First-principles data

[HSE06 hybrid DFT] Zn2Cd4SeTe5 in P3m1, -1.5% biaxial strain in the (0001) plane: theoretical band gap = 1.4 eV
[HSE06 hybrid DFT] SiO2 in Ama2: highest phonon frequency at q = 0 for the cell used in the calculation = 1228 cm-1
[HSE06 hybrid DFT] YAl₂ (yttrium dialuminide) in P6/mmm, no. 191, under biaxial strain of -1% in the (0001) plane (remark: without LO-TO splitting): highest Γ-point phonon frequency = 383 cm-1
[PET-OMat-S (machine-learned potential)] ordered RbMgAs₀.₅Sb₀.₅ in P4mm, no. 99: compression modulus = 21 GPa
[GFN1-xTB (tight binding)] ordered PbSe₀.₅Te₀.₅ in P4/nmm, no. 129, under biaxial strain of +0.8% in the (001) plane: energy difference ΔE with respect to the unstrained lattice = 3.230 meV/atom, direction-averaged in-plane stress σip (positive for tension) = 2.231 GPa
[GGA-PBEsol] TaVGa₂ in Amm2, no. 38, under biaxial strain of +0.8% in the (001) plane: cell volume per atom = 15 Å³/atom
[rSCAN] SrAlSi in P4/nmm, no. 129, with the lattice vectors of CaAlSi: theoretical band gap = 0.0 eV [experiment: unstrained SrAlSi (phase not stated): band gap = 0 eV (a metal, no gap)]
[MACE-MPA-0 (machine-learned potential)] FeRh₂In in Fm-3m, no. 225: E_f = -0.2 eV atom⁻¹
[optPBE-vdW] Sn₃NiN in Cmcm, no. 63: E_f = 0.2 eV atom⁻¹
[MVS] SrPtO₃ in Cmcm, no. 63 (remark: doubtful): mh* (harmonic average over directions) = 1.967 mₑ
[r2SCAN meta-GGA] ordered Sc₀.₇₅In₀.₂₅N in P4/mmm, no. 123, +1.5% [001] uniaxial strain: cell volume per atom = 12 Å³/atom
[GGA-PBEsol] SrY₂Al₉ in R-3m, no. 166: E_f = -0.4 eV atom⁻¹